{"formula": "NH4⁺-assisted Si–O cleavage by aqueous HF2⁻ in the Si(OSiH3)2(OH)-OH model of SiO2", "case": "3 further explicit waters, etchant at 1 mol/L, its parts already together, associative path", "xc": "r2SCAN-D4/SMD//B3LYP-D4", "remark": "this method missed its lab check", "relative Gibbs energy of the pre-reactive complex (25 °C, separated reactants as zero) [kJ mol⁻¹]": 4.4, "ΔG_TS1 relative to the sum of the isolated reactants (Si–F bond making, T = 25 °C) [kJ mol⁻¹]": 43.1, "relative Gibbs energy of intermediate 1 (adduct, 25 °C, separated reactants = 0) [kJ mol⁻¹]": 28.9, "G_rel of the 2nd TS (H transfer, 25 °C, reference: reactants at infinite separation) [kJ mol⁻¹]": 46.9, "G_rel of intermediate 2 (adduct, 25 °C, reference: reactants at infinite separation) [kJ mol⁻¹]": 22.8, "free energy of adduct intermediate IM3 with respect to the isolated reactants at 25 °C [kJ mol⁻¹]": 25.3}
{"formula": "the aqueous cleavage of the Ti-N bond of Ti(OOH)(OH)2-NHTi(OH)3 (a cluster model of titanium nitride in peroxide) by HF", "case": "3 further explicit waters, etchant at 1 mol/L, a path on which the metal first binds the new group", "xc": "ωB97M-V/SMD//B3LYP-D4", "remark": "this method missed its lab check; includes the metal's uptake of water; the metal may hold too few waters; forms with a further bridge, which can be much lower, were left out", "relative Gibbs energy of the pre-reactive complex (25 °C, separated reactants as zero) [kJ mol⁻¹]": -20.0, "ΔG_TS1 relative to the sum of the isolated reactants (Ti–F bond making, T = 25 °C) [kJ mol⁻¹]": -7.1, "ΔG(INT) relative to isolated reactants (bond unbroken, new metal-bound group other than H₂O, T = 25 °C) [kJ mol⁻¹]": -43.6, "ΔG of TS2 vs. separated reactants (Ti–N cleavage, 25 °C) [kJ mol⁻¹]": -19.7, "Gibbs free energy change from the separated reactants to the product complex at 25 °C [kJ mol⁻¹]": -127.5}
{"formula": "aqueous-phase oxidation by peroxyacetic acid of the Si-Si bond in silicon modeled as a Si(OH)3-SiH2F cluster", "case": "3 further explicit waters, etchant at 1 mol/L, multistep oxidation", "xc": "r2SCAN-D4/SMD//B3LYP-D4", "remark": "this method missed its lab check", "relative Gibbs energy of the pre-reactive complex (25 °C, separated reactants as zero) [kJ mol⁻¹]": 12.2, "ΔG(INT) vs. separated reactants (bond intact, 25 °C) [kJ mol⁻¹]": 20.9, "Gibbs free energy of TS2 (Si–O bond formation, Si–Si and O–O bond cleavage) relative to the separated reactants at 25 °C [kJ mol⁻¹]": 25.7, "Gibbs free energy change from the separated reactants to the product complex at 25 °C [kJ mol⁻¹]": -560.6}
{"formula": "H3PO4-assisted hydrolysis of the Si–O bond in the SiGe cluster model Si(GeH3)3-OH in aqueous solution", "case": "3 further explicit waters, etchant at 1 mol/L, associative path", "xc": "ωB97M-V/SMD//B3LYP-D4", "remark": "this method missed its lab check", "relative Gibbs energy of the pre-reactive complex (25 °C, separated reactants as zero) [kJ mol⁻¹]": 15.4, "first transition-state Gibbs energy referenced to infinitely separated reactants (silicon–oxygen bond formation and 2 hydrogen transfers, 25 °C) [kJ mol⁻¹]": 76.6, "free energy ΔG of the reaction intermediate referenced to infinitely separated reactants (adduct, 25 °C) [kJ mol⁻¹]": 70.8, "ΔG‡ of TS2 (Si–O scission with 2 H transfers, 25 °C) measured from the separated reactants [kJ mol⁻¹]": 74.8, "Gibbs free energy change from the separated reactants to the product complex at 25 °C [kJ mol⁻¹]": 17.1}
{"formula": "the aqueous cleavage of the Si-F bond of Si(SiH3)3-F (a cluster model of silicon after a halogen's etch) by water", "case": "1 further explicit water, in pure water, direct path with no adduct", "xc": "r2SCAN-D4/SMD//B3LYP-D4", "remark": "this method missed its lab check", "relative Gibbs energy of the pre-reactive complex (25 °C, separated reactants as zero) [kJ mol⁻¹]": 18.4, "G(TS) − G(separated reactants) for Si–O bond making, Si–F bond breaking and 2 H transfers at 25 °C [kJ mol⁻¹]": 88.9, "Gibbs free energy change from the separated reactants to the product complex at 25 °C [kJ mol⁻¹]": 27.3}
{"formula": "aqueous cleavage of the Si-C bond of Si(OH)3-CH2F (a cluster model of a low-k film, as made or after a plasma) by HF2⁻", "case": "3 further explicit waters, etchant at 1 mol/L, associative path", "xc": "r2SCAN-D4/SMD//B3LYP-D4", "remark": "this method missed its lab check", "relative Gibbs energy of the pre-reactive complex (25 °C, separated reactants as zero) [kJ mol⁻¹]": -0.7, "first transition-state free energy with respect to infinitely separated reactants (silicon–fluorine bond formation and hydrogen transfer, 25 °C) [kJ mol⁻¹]": 32.3, "free energy ΔG of the reaction intermediate referenced to infinitely separated reactants (adduct, 25 °C) [kJ mol⁻¹]": 20.3, "Gibbs free energy of TS2 (Si–C bond cleavage with H transfer) relative to the separated reactants at 25 °C [kJ mol⁻¹]": 119.0, "Gibbs free energy change from the separated reactants to the product complex at 25 °C [kJ mol⁻¹]": -122.2}
{"formula": "Si–N bond-breaking reaction of Si(NHSiH3)F2-NHSiH3 (a cluster representing silicon nitride) with HF and HCl in water", "case": "3 further explicit waters, etchant at 1 mol/L, its parts already together, associative path", "xc": "ωB97M-V/SMD//B3LYP-D4", "remark": "this method missed its lab check", "relative Gibbs energy of the pre-reactive complex (25 °C, separated reactants as zero) [kJ mol⁻¹]": 28.3, "first transition-state free energy with respect to infinitely separated reactants (silicon–fluorine bond formation and hydrogen transfer, 25 °C) [kJ mol⁻¹]": 39.7, "relative Gibbs energy of intermediate 1 (adduct, 25 °C, separated reactants = 0) [kJ mol⁻¹]": -17.0, "G_rel of intermediate 2 (adduct, 25 °C, reference: reactants at infinite separation) [kJ mol⁻¹]": -16.7, "G(TS2, 2 H transfers) − G(separated reactants) at 25 °C [kJ mol⁻¹]": -1.1, "free energy of adduct intermediate IM3 with respect to the isolated reactants at 25 °C [kJ mol⁻¹]": -15.2}
{"formula": "the aqueous cleavage of the Si-O bond of Si(OH)3-OSi(OSiH3)3 (a cluster model of SiO2) by OH⁻", "case": "3 further explicit waters, etchant at 1 mol/L, associative path", "xc": "r2SCAN-D4/SMD//B3LYP-D4", "remark": "this method missed its lab check", "relative Gibbs energy of the pre-reactive complex (25 °C, separated reactants as zero) [kJ mol⁻¹]": -22.8, "first transition-state free energy with respect to infinitely separated reactants (silicon–oxygen bond formation and hydrogen transfer, 25 °C) [kJ mol⁻¹]": 29.0, "free energy ΔG of the reaction intermediate referenced to infinitely separated reactants (adduct, 25 °C) [kJ mol⁻¹]": 3.0, "ΔG of TS2 vs. separated reactants (Si–O cleavage, 25 °C) [kJ mol⁻¹]": 18.4, "Gibbs free energy change from the separated reactants to the product complex at 25 °C [kJ mol⁻¹]": -23.3}
{"formula": "the aqueous oxidation of the Ge-Ge bond of Ge(OGeH3)(GeH3)2-GeH3 (a cluster model of germanium under its native oxide) by H2O2", "case": "3 further explicit waters, etchant at 1 mol/L, one-step oxidation", "xc": "r2SCAN-D4/SMD//B3LYP-D4", "remark": "this method missed its lab check", "relative Gibbs energy of the pre-reactive complex (25 °C, separated reactants as zero) [kJ mol⁻¹]": 14.6, "free-energy barrier relative to infinitely separated reactants, 2 Ge-O bonds form, Ge-Ge breaks, O-O breaks, 25 °C [kJ mol⁻¹]": 109.5, "Gibbs free energy change from the separated reactants to the product complex at 25 °C [kJ mol⁻¹]": -345.9}
{"formula": "Si–N scission by OH⁻(aq) at Si(NH2)2-NH in cyclo-Si(NH2)2NH(SiH2NH)3 (Si3N4 cluster model)", "case": "3 further explicit waters, etchant at 1 mol/L, associative path", "xc": "ωB97M-V/SMD//B3LYP-D4", "remark": "this method missed its lab check", "relative Gibbs energy of the pre-reactive complex (25 °C, separated reactants as zero) [kJ mol⁻¹]": 28.7, "ΔG_TS1 relative to the sum of the isolated reactants (Si–O bond making, T = 25 °C) [kJ mol⁻¹]": 61.9, "free energy ΔG of the reaction intermediate referenced to infinitely separated reactants (adduct, 25 °C) [kJ mol⁻¹]": 27.1, "G(TS2) − G(separated reactants) for Si–N bond breaking with H transfer at 25 °C [kJ mol⁻¹]": 73.7, "Gibbs free energy change from the separated reactants to the product complex at 25 °C [kJ mol⁻¹]": -22.0}
{"formula": "Sn-O bond cleavage of the Sn(OH)3-OGa(OH)2(H2O) cluster for an oxide of In, Ga, Zn or Sn such as IGZO or ITO, by HF in aqueous solution", "case": "3 further explicit waters, etchant at 1 mol/L, a path on which the metal first binds the new group", "xc": "r2SCAN-D4/SMD//B3LYP-D4", "remark": "this method missed its lab check; includes the metal's uptake of water; the metal may hold too few waters; forms with a further bridge, which can be much lower, were left out", "relative Gibbs energy of the pre-reactive complex (25 °C, separated reactants as zero) [kJ mol⁻¹]": -84.1, "first transition-state free energy with respect to infinitely separated reactants (tin–fluorine bond formation and hydrogen transfer, 25 °C) [kJ mol⁻¹]": -49.8, "G(TS2) − G(separated reactants) for Sn–O bond breaking with H transfer at 25 °C [kJ mol⁻¹]": -60.2}
{"formula": "Y silicate Y-O scission by HF with H3O⁺ (aqueous, cluster model Y(OH)2(H2O)-OSi(OH)3)", "case": "3 further explicit waters, etchant at 1 mol/L, its parts already together, a path on which the metal first binds the new group", "xc": "r2SCAN-D4/SMD//B3LYP-D4", "remark": "this method missed its lab check; includes the metal's uptake of water; the metal may hold too few waters; forms with a further bridge, which can be much lower, were left out", "relative Gibbs energy of the pre-reactive complex (25 °C, separated reactants as zero) [kJ mol⁻¹]": -155.7, "ΔG_TS1 relative to the sum of the isolated reactants (Y–F bond making, T = 25 °C) [kJ mol⁻¹]": -133.4, "ΔG(INT) relative to isolated reactants (bond unbroken, new metal-bound group other than H₂O, T = 25 °C) [kJ mol⁻¹]": -168.4, "ΔG of TS2 vs. separated reactants (Y–O cleavage, 25 °C) [kJ mol⁻¹]": -126.1, "Gibbs free energy change from the separated reactants to the product complex at 25 °C [kJ mol⁻¹]": -145.0}